DFT results

Ca10(AsO4)6Se [P-3, #147]
functional: r2SCAN shifted to the HSE06 gap
onset of direct absorption at 1 per μm: 4.63 eV
theoretical onset above band gap: 0.43 eV
onset of direct absorption at 10 per μm: 5.89 eV
direct absorption at 589 nm: 0.00 per μm
efficiency of an ideal solar cell 0.5 μm thick by direct absorption: 0.0 %